First-principles data

crystal	symmetry	theory	remark	directional harmonic mean hole mass ⟨1/mh*⟩⁻¹ [m_0]
K3NaC4N4	#42	LDA	doubtful	3.572